crystal & case & functional & remark & IR intensity per cell with the field normal to the surface [km/mol] \\
\hline
α-cristobalite SiO2(101) with 4.9 single silanols per nm² & band of the O-H stretch of OH bonded to Hf (the 3rd highest in wavenumber of 3 such; one mode per cell) at the reacting site before the step Hf-O-H* + ZnEt2 → Hf-O-ZnEt* + C2H6 (earlier: HfCl4 binds at O-H and loses Cl as HCl, then H2O replaces the grafted group's Cl with OH, releasing HCl (three times)), 1.6 nm² cell & GGA-PBEsol & not checked against measurements & 23 \\